monoclinic Cs2GeS3 (space group No. 12)
functional: r2SCAN+rVV10
computed bandgap: 2.81 eV

orthorhombic LiVN2 (space group No. 33)
functional: hybrid DFT (HSE06)
computed bandgap: 2.28 eV

orthorhombic Zn2AlO2N (space group No. 36)
functional: DD-r2SCANH with spin-orbit coupling
computed bandgap: 4.25 eV

MnFe7 (space group Pmmm)
functional: DFT (r2SCAN)
computed bandgap: 0.00 eV